H-covered diamond(001)-2×1, neutral P atom on C's site, 1.01 nm² surface cell / r2SCAN+rVV10 (remark: this method missed its lab check; a carrier lies partly on the slab's underside; includes a rearrangement of the surface; its electronic state is in doubt) / segregation energy from the ninth atomic layer to the top atomic layer (negative if favourable): -3.40 eV / segregation energy from the ninth atomic layer to the top atomic layer, with that site's H gone to the gas as ½ H2 (negative if favourable): -5.02 eV